1. Co2 Fe2 Mn3 (Fmmm): WC net magnetic moment μ 2.28 Bohr magnetons per atom
2. CoPt4Ni2Cu (P4mm): DFT-PBEsol bulk elastic modulus 246 GPa